Calculated properties

tetragonal Pt₂Au (I4/mmm, tetragonal)
functional: optB88-vdW
calculated E_gap: 0.00 eV